Simulation summary

Compound  Space group  Case  Theory  Remark  Result
a-In–Ga–Zn–O with cation ratio In:Ga:Zn = 2:3:1  -  In atom (bonded to 6 O at 2.16 to 2.29 Å), defect-free, melt-quenched sample 5  HSE06 on r²SCAN geometries  such values missed their lab check, which had only other elements; a learned potential made the glass  indium-115 quadrupolar coupling C_Q 122 MHz
AlN(10-10) passivated with one NH2 group on every outermost Al and one H atom on every outermost N  -  band of the wag of NH2 bonded to Al (mixed with the torsion of NH2 bonded to Al; 5 modes per cell) at the reacting site before the step N-H* + HfCl4 → N-HfCl3* + HCl, 0.9 nm² surface cell  r²SCAN+rVV10  -  weight of the assigned motion in the band 65 %
a-In-Zn-O (cation ratio In:Zn = 1:5)  -  O atom (bonded to 4 Zn; 3.43 Å from the defect) at interstitial H (charge -1; as H on metal; nearest metals Zn at 1.7 Å, Zn at 1.7 Å, Zn at 1.7 Å, Zn at 3.3 Å and Zn at 3.4 Å)  LAK on r²SCAN geometries  such values missed their lab check; a learned potential made the glass; usually not the lowest form at this charge  ¹⁷O QCC (C_Q) -4.40 MHz
Pb2ZrTiO6  R3m  zirconium-site rhodium, growth conditions chosen to minimise the dopant's formation energy, chemical potentials of -0.62 eV (Rh) and -8.84 eV (Zr) referenced to the elements  r²SCAN with HSE06 band edges  not checked against measurements  E_form at the VBM (q = +2) -1.05 eV; E_form at the VBM (q = +1) -0.35 eV; E_form at the VBM (q = 0) 0.62 eV; E_form at the VBM (q = -1) 1.81 eV; E_form at the VBM (q = -2) 4.86 eV; E_form at the VBM (q = -3) 7.79 eV
3C-SiC  F-43m  N on C's site next to a vacancy of Si, in its lowest form at each charge  HSE06  the spin is unsure; not checked against measurements  ΔV_rel (q = +1, E_F = E_V) 0.7 Å3; relaxation volume at charge +1, Fermi level at the bottom of the conduction band 0.3 Å3; lower bound over defect orientations of the formation energy change per unit tensile biaxial strain in the (001) plane, charge +1, Fermi level at VBM -18 meV/%; maximum dE_f/dε over defect orientations for biaxial tensile strain in the (001) plane, q = +1, E_F at the VBM -6 meV/%; dE_f/dε for uniaxial stress ∥ [110] (ε > 0 in tension, q = +1, E_F = E_VBM, min. over orientations) -47 meV/%; max. dE_f/dε over orientations (uniaxial stress ∥ [110], tensile ε > 0, q = +1, E_F = E_VBM) 28 meV/%
bare monoclinic HfO2(-111)  -  band of the Hf-O stretch of O bonded to Hf and Mo (mixed with the Mo-Cl stretch of Cl bonded to Mo; one mode per cell) at the reacting site after the step MoCl5 → MoCl4* + Cl*, 1.3 nm² cell  rev-vdW-DF2  such values missed their lab check in r2SCAN+rVV10; the product may have lower forms  harmonic vibrational frequency 394 cm⁻¹
cubic GaAs  -  missing arsenic atom neighboring arsenic-site carbon, total magnetic moment 0 μB for q = +2 and 1 μB for q = +1  DD-r²SCAN + one-dimensional multiphonon theory with HSE06 coupling  one charge is never the lowest (negative U); such values missed their lab check badly, and real capture can be far faster  direct non-radiative multiphonon capture cross-section for holes at 300 K, defect initially in charge state +1 2e-16 cm²
monoclinic ZrO2  P21/c  zirconium-site tantalum neighboring zirconium-site gallium, charge -1, spin 1/2, about C1 symmetry, nucleus: Ta with 7 O at 2.02 to 2.22 Å, part of the defect and with the most spin  HSE06  -  Voronoi spin population of the atom 0.613 electrons; atomic s spin population ρ_s (PAW sphere) 0.077 electrons; integrated p spin density inside the atomic PAW sphere 0.002 electrons; N_d↑ − N_d↓ in the atom's PAW sphere 0.602 electrons; f-projected spin magnetization within the atom's PAW sphere 0.001 electrons
Mn at the (20-21)[1-210] symmetric tilt grain boundary in hcp Ru  -  substituting for Ru, 4.18 solute atoms per nm²  LDA + Landauer transport  the same calculation in r2SCAN missed its lab check on pure metals' clean boundaries; what a magnetic solute adds depends strongly on the functional; may not be converged  solute-induced increase in specific grain boundary resistance 0.114 fΩ m²; RA 0.581 fΩ m²; mean electron reflection probability 46.6 %; G/A (Landauer) 0.8017 ×10¹⁵ S/m²
Si-I  -  platinum in an interstitial position, total magnetic moment 1 μB for q = +1 and 0 μB for q = 0  HISS  -  ΔQ in the one-dimensional configuration coordinate diagram (+1/0) 2.15 amu^½ Å; largest shift in atomic position between the relaxed +1 and 0 charge states 0.15 Å
reaction Al(CH3)2(Cp)* → Al(CH3)2* + (Cp)* on Al-terminated NiAl(100)  -  -  rev-vdW-DF2  this method missed its lab check; no saddle was found on the path  energy of the highest point on the proposed path relative to the gas-phase reactant -2.52 eV
gas-phase ligand-exchange reaction WH2(O)F2 + AlH3 → WH3(O)F + AlH2F  -  -  PW6B95-D3(BJ)//ωB97X-D3(BJ)  not checked against measurements  298 K reaction enthalpy -95.6 kJ mol⁻¹
P on N's site beside a vacancy of N in free-standing monolayer h-BN  -  -  r²SCAN+rVV10 + SOC  such values missed their lab check  E(+/0) - E_VBM 1.16 eV; ε(+1/0) vs. vacuum -4.88 eV; E(0/-) - E_VBM 3.48 eV; ε(0/-1) vs. vacuum -2.56 eV
amorphous In-Ga oxide (In:Ga = 1:1)  -  O atom (bonded to 1 In and 2 Ga at 1.85 to 2.09 Å), defect-free, quenched sample 7  r2SCAN  such values missed their lab check; a learned potential made the glass  ¹⁷O QCC (C_Q) 5.69 MHz; quadrupolar asymmetry parameter η_Q 0.56
p(2×1)-O/Mo(110) (0.5 ML, threefold hollow)  -  C atom (in C3H7O; bonded to 3 H and C; one of 2 alike) of reacted Ti(OiPr)4 (split into C9H21O3Ti (on Mo and O) and C3H7O (on Mo)), adsorbed at a surface density of 0.55 × 10¹⁴ per cm²  RPBE ΔSCF on r²SCAN+rVV10 geometries  not checked against measurements; other products may be lower  core-level C 1s binding-energy shift (relative to C bonded to 3 H and C in gaseous Ti(OiPr)4, after adding the adsorbate-free surface's work function) -0.37 eV
InAs (110) surface, otherwise clean  -  reaction Ga(C2H5)2* → GaC2H5* + H* + C2H4(g) (β-hydride elimination; the group's β H atom goes to a surface In atom that is bonded to its site) at two bonded surface atoms (In-H and As-Ga(C2H5)2), 1.57 nm² supercell  transition-state theory on rev-vdW-DF2//r²SCAN+rVV10  not checked against measurements  log k (base 10, s⁻¹), 400 °C 1.1; log k (base 10, s⁻¹), 550 °C 3.2; log k (base 10, s⁻¹), 700 °C 4.7
a-In–Ga–Zn–O with cation ratio In:Ga:Zn = 3:1:2  -  11 O atoms (those within 4 Å of the defect) at an O vacancy (charge +2; the missing O was bonded to 2 In and 1 Zn; nearest metals Zn at 2.2 Å, In at 2.3 Å, In at 2.4 Å, Zn at 2.7 Å and In at 3.0 Å)  r2SCAN  not checked against measurements; a learned potential made the glass; includes a lasting rearrangement of the glass; without the cell's charged background, about 0.2 eV higher per unit of positive charge  average initial-state O 1s core-level binding energy shift relative to the same atoms in the defect-free structure 0.21 eV
amorphous ZrF4  -  reaction Zr* + 4 F* + 2 Ga(NMe2)3(g) → Zr vacancy + ZrF2(NMe2)2(g) + 2 GaF(NMe2)2(g) at a top Zr atom (originally bonded to 6 F), 1.39 nm² cell  r²SCAN+rVV10  this method missed its lab check on which materials etch; one site of one small amorphous model  overall reaction energy per removed atom 3.82 eV
one Pb atom on free-standing monolayer 1H-MoSe2 with two neighbouring empty Se columns  -  -  rev-vdW-DF2 on r²SCAN+rVV10 geometries  not checked against measurements; leaving the opening costs more  through-sheet diffusion barrier from where the atom lands 1.93 eV
gaseous GaMeBr2  -  name: dibromo(methyl)gallium  G0W0@ωB97X-D3(BJ)//ωB97X-D3(BJ)  -  electron binding energy of occupied level 1, numbered downward from the highest with degenerate levels taken together 10.6 eV
first TS on the Mo–O cleavage pathway for F⁻ attack on the MoO3 model cluster MoO2(OH)-OMoO2OH in aqueous solution  -  no further explicit waters, etchant at 1 mol/L, a path on which the metal first binds the new group; at this point: Mo-F forms and H transfer  ωB97M-V/SMD//B3LYP-D4  -  Wiberg bond order (WBO) of the molybdenum–oxygen bond to the leaving group 0.73; partial charge on the central Mo from IAO population analysis 1.93 e; IAO atomic charge on the departing O atom -0.82 e; WBI(Mo–F, forming) 0.14
theta-Al2O3  -  oxygen-site nitrogen neighboring aluminum-site magnesium, charge +1, spin 1/2, on the O site with 3 Al at a mean 1.83 Å and the Al site with 6 O at a mean 1.93 Å, about C1 symmetry, nucleus: O with 1 N at 1.38 Å and 2 Al at 1.86 to 2.23 Å, 1.38 Å from the atom with the most spin  HSE06  -  ¹⁷O principal hyperfine coupling constant (smallest in magnitude) 12.0 MHz; principal component of A(¹⁷O) with the second-largest magnitude 14.4 MHz; largest-magnitude principal value of the ¹⁷O hyperfine tensor -94.7 MHz; core correction A_1c to the ¹⁷O Fermi-contact hyperfine coupling 28.2 MHz
CuCl (110)  -  reaction Cu* + Cl* + CH4(g) → Cu vacancy + Cu(CH3)(g) + HCl(g) at a top Cu atom (originally bonded to 3 Cl), 1.60 nm² supercell  r²SCAN+rVV10  this method missed its lab check on which materials etch; the whole slab distorted, so it may not be the real surface  overall reaction energy per removed atom 4.43 eV
reaction SiN(CH3)2* → N(CH3)2* + Si* on Ru/Si-terminated CsCl-type RuSi(110) precovered with 6.2 C per nm²  -  supercell area of 0.97 nm²  rev-vdW-DF2  this method missed its lab check on clean surfaces' barriers; the surface itself rearranges; the saddle has no imaginary mode on a rigid slab; the layer rearranges into a higher form than its reference, and a lower one may exist; may include a further rebuilding of the surface; the barrier may be too low, as DFT didn't follow the whole path; the saddle is mainly another motion than the bond's breaking  reverse activation barrier from the separately adsorbed products 1.48 eV